Computed values

Calculations on a neutral S vacancy (V$_{\mathrm{S}}$) in monoclinic Au$_2$SbS$_2$ in C2/m, monoclinic (under sulfur-rich conditions) with r2SCAN+rVV10 yield a formation energy of 1.50 eV.
With DFT-HSE06, we obtain for monoclinic YCrO$_4$F in C2/m, monoclinic a computed minimum direct band gap of 3.96 eV and a bandgap calculated with spin–orbit coupling (SOC) of 3.78 eV.